Calculated properties

With WC, we obtain for Li<sub>3</sub>PS<sub>2</sub>Se<sub>2</sub> (space group P-42<sub>1</sub>m, No. 113) a calculated min. direct gap of 2.085 eV.